Computed values

* YPSe$_3$S in P$\bar{1}$: r²SCAN + SOC valence spin splitting 0.00 meV, valence spin splitting coefficient α 0.00 eV Å, conduction spin splitting 0.00 meV, conduction spin splitting coefficient α 0.00 eV Å
* SrAl$_2$Se$_4$ in Cccm: r²SCAN + SOC valence spin splitting 0.00 meV, valence spin splitting coefficient α 0.00 eV Å, conduction spin splitting 0.00 meV, conduction spin splitting coefficient α 0.00 eV Å